Calculated properties

PBEsol+DMFT at 300 K with a fixed double counting, paramagnetic gives La$_{5}$N$_{6}$Ni$_{2}$Sr (P4mm, #99) (double counting: fixed, bands: pbesol, kelvin: 300) a DMFT bandgap E$_{g}$ in the PM phase of 0.0 eV, a m*/m$_{band}$ (DMFT) of 2.37, a DMFT-calculated electronic heat capacity coefficient per f.u. of 58.9 mJ/(mol K²), a largest PM-state long-lived site magnetic moment along one axis calculated with DMFT of 0.40 μB and a maximum instantaneous local moment along a single axis (DMFT) of 1.10 μB.
r²SCAN+DMFT at 600 K with a fixed double counting, paramagnetic predicts that InNbTiV (F$\bar{4}$3m, #216) (double counting: fixed, bands: r2scan, kelvin: 600) has a DMFT bandgap E$_{g}$ in the PM phase of 0.0 eV, a m*/m$_{band}$ (DMFT) of 1.34, a DMFT-calculated electronic heat capacity coefficient per f.u. of 12.5 mJ/(mol K²), a largest PM-state long-lived site magnetic moment along one axis calculated with DMFT of 0.48 μB and a maximum instantaneous local moment along a single axis (DMFT) of 2.00 μB.
PBEsol+DMFT at 600 K, paramagnetic gives Co2TaO6 (P42/mnm) (double counting: following, bands: pbesol, kelvin: 600) a DMFT bandgap E$_{g}$ in the PM phase of 0.0 eV, a m*/m$_{band}$ (DMFT) of 1.77, a DMFT-calculated electronic heat capacity coefficient per f.u. of 37.1 mJ/(mol K²), a largest PM-state long-lived site magnetic moment along one axis calculated with DMFT of 0.49 μB and a maximum instantaneous local moment along a single axis (DMFT) of 1.35 μB.
r²SCAN+DMFT at 600 K with J = 0.73 eV and a fixed double counting, paramagnetic predicts that AlCMn$_{3}$ (Pm$\bar{3}$m, #221) (j: 0.73, double counting: fixed, bands: r2scan, kelvin: 600) has a DMFT bandgap E$_{g}$ in the PM phase of 0.0 eV, a largest PM-state long-lived site magnetic moment along one axis calculated with DMFT of 1.54 μB and a maximum instantaneous local moment along a single axis (DMFT) of 2.41 μB.
PBEsol+DMFT at 600 K with a fixed double counting, paramagnetic gives CoZn (P4/mmm, #123) (double counting: fixed, bands: pbesol, kelvin: 600) a DMFT bandgap E$_{g}$ in the PM phase of 0.0 eV, a m*/m$_{band}$ (DMFT) of 2.60, a DMFT-calculated electronic heat capacity coefficient per f.u. of 19.7 mJ/(mol K²), a largest PM-state long-lived site magnetic moment along one axis calculated with DMFT of 0.80 μB and a maximum instantaneous local moment along a single axis (DMFT) of 1.50 μB.
PBEsol+DMFT at 600 K with a fixed double counting, paramagnetic predicts that Fe2RhPdAl4 (R-3m) (double counting: fixed, bands: pbesol, kelvin: 600) has a DMFT bandgap E$_{g}$ in the PM phase of 0.0 eV, a m*/m$_{band}$ (DMFT) of 1.51, a DMFT-calculated electronic heat capacity coefficient per f.u. of 7.9 mJ/(mol K²), a largest PM-state long-lived site magnetic moment along one axis calculated with DMFT of 0.30 μB and a maximum instantaneous local moment along a single axis (DMFT) of 1.67 μB.
PBEsol+DMFT at 600 K with a fixed double counting, paramagnetic gives MoMnGe (Pnma) (double counting: fixed, bands: pbesol, kelvin: 600) a DMFT bandgap E$_{g}$ in the PM phase of 0.0 eV, a largest PM-state long-lived site magnetic moment along one axis calculated with DMFT of 1.89 μB and a maximum instantaneous local moment along a single axis (DMFT) of 2.59 μB.
PBEsol+DMFT at 600 K with a fixed double counting, paramagnetic predicts that Co$_{8}$LaMnSi$_{4}$ (I4/mcm, #140) (double counting: fixed, bands: pbesol, kelvin: 600) has a DMFT bandgap E$_{g}$ in the PM phase of 0.0 eV, a m*/m$_{band}$ (DMFT) of 1.95, a DMFT-calculated electronic heat capacity coefficient per f.u. of 117.2 mJ/(mol K²), a local magnetic moment at long times in dynamical mean-field theory of 1.53 μB and an instantaneous local moment from dynamical mean-field theory of 2.42 μB.
r²SCAN+DMFT at 600 K with U = 4.2 eV and a fixed double counting, paramagnetic gives NbV2Pd9 (I4/mmm) (u: 4.2, double counting: fixed, bands: r2scan, kelvin: 600) a DMFT bandgap E$_{g}$ in the PM phase of 0.0 eV, a largest PM-state long-lived site magnetic moment along one axis calculated with DMFT of 1.03 μB and a maximum instantaneous local moment along a single axis (DMFT) of 2.17 μB.
PBEsol+DMFT at 1200 K, paramagnetic predicts that MnFeF6 (C2/c) (double counting: following, kelvin: 1200) has a DMFT bandgap E$_{g}$ in the PM phase of 2.4 eV, a largest PM-state long-lived site magnetic moment along one axis calculated with DMFT of 4.80 μB and a maximum instantaneous local moment along a single axis (DMFT) of 4.83 μB.
r²SCAN+DMFT at 600 K with a fixed double counting, paramagnetic gives Fe2MnY3C6 (Amm2) (double counting: fixed, bands: r2scan, kelvin: 600) a DMFT bandgap E$_{g}$ in the PM phase of 0.0 eV, a largest PM-state long-lived site magnetic moment along one axis calculated with DMFT of 1.31 μB and a maximum instantaneous local moment along a single axis (DMFT) of 2.28 μB.
PBEsol+DMFT at 600 K with a fixed double counting, paramagnetic predicts that LiMnC (P4/nmm) (double counting: fixed, bands: pbesol, kelvin: 600) has a DMFT bandgap E$_{g}$ in the PM phase of 0.0 eV, a m*/m$_{band}$ (DMFT) of 1.92, a DMFT-calculated electronic heat capacity coefficient per f.u. of 12.5 mJ/(mol K²), a largest PM-state long-lived site magnetic moment along one axis calculated with DMFT of 0.63 μB and a maximum instantaneous local moment along a single axis (DMFT) of 1.95 μB.
PBEsol+DMFT at 600 K with a fixed double counting, paramagnetic gives C14 Mn$_{2}$Nb (double counting: fixed, bands: pbesol, kelvin: 600) a DMFT bandgap E$_{g}$ in the PM phase of 0.0 eV, a m*/m$_{band}$ (DMFT) of 2.27, a DMFT-calculated electronic heat capacity coefficient per f.u. of 35.9 mJ/(mol K²), a largest PM-state long-lived site magnetic moment along one axis calculated with DMFT of 1.37 μB and a maximum instantaneous local moment along a single axis (DMFT) of 2.48 μB.
r²SCAN+DMFT at 600 K with a fixed double counting, paramagnetic predicts that Fe$_{6}$Ga$_{6}$Sc (Immm, #71) (double counting: fixed, bands: r2scan, kelvin: 600) has a DMFT bandgap E$_{g}$ in the PM phase of 0.0 eV, a largest PM-state long-lived site magnetic moment along one axis calculated with DMFT of 1.48 μB and a maximum instantaneous local moment along a single axis (DMFT) of 2.17 μB.
r²SCAN+DMFT at 600 K with a fixed double counting, paramagnetic predicts that Al$_{5}$MnNb$_{2}$ (P$\bar{4}$m2, #115) (double counting: fixed, bands: r2scan, kelvin: 600) has a DMFT bandgap E$_{g}$ in the PM phase of 0.0 eV, a largest PM-state long-lived site magnetic moment along one axis calculated with DMFT of 2.80 μB and a maximum instantaneous local moment along a single axis (DMFT) of 3.15 μB.
PBEsol+DMFT at 600 K with a fixed double counting, paramagnetic predicts that TiWN2 (P4/mmm) has a DMFT bandgap E$_{g}$ in the PM phase of 0.0 eV, a m*/m$_{band}$ (DMFT) of 1.09, a DMFT-calculated electronic heat capacity coefficient per f.u. of 5.3 mJ/(mol K²), a maximum instantaneous local moment along a single axis (DMFT) of 1.49 μB and a largest PM-state long-lived site magnetic moment along one axis calculated with DMFT of 0.10 μB.